DFT results

Within r2SCAN meta-GGA, a chlorine dopant on a nitrogen site in AlN (in the q = +2 charge state) is found to have a ⟨q_Bader⟩ over 3 Al atoms at 2.3 Å from the defect centre of 2.38 e, a net atomic charge from Bader analysis for one Al atom 2.5 Å from the center of the defect of 2.40 e, a ⟨q_Bader⟩ over 9 N atoms at 3.1 Å from the defect centre of -2.39 e, a ⟨q_Bader⟩ over 3 N atoms at 3.2 Å from the defect centre of -2.39 e and a net atomic charge from Bader analysis for one N atom 4.7 Å from the center of the defect of -2.43 e. A surface Al atom (bonded to 3 O, and to C of the adsorbate; 0.5 Å above the adsorbate-free surface's top heavy atom) beside reacted ZrCp(NMe2)3 (split into C6H18N3Zr (on Al and O) and C5H5 (on Al)) on clean (0001)-oriented α-Al2O3 surface (surface coverage 0.73 nm⁻²) was studied in r²SCAN on r²SCAN+rVV10 geometries (remark: other products may be lower), where its Q_Bader of Al (ground state) equals 2.45 e and its Al Bader charge (core-hole state, incl. hole charge) equals 2.77 e. A surface Al atom (bonded to 6 Ru and 2 Al, and to W of the adsorbate; 0.3 Å below the adsorbate-free surface's top heavy atom) beside intact adsorbed WCl5 on clean (110) surface of RuAl (surface coverage 1.00 nm⁻²) was studied in r²SCAN on r²SCAN+rVV10 geometries (remark: at best metastable, as a reacted form is lower; may include a change of magnetic state), where its Al Bader charge (core-hole state, incl. hole charge) equals 0.22 e.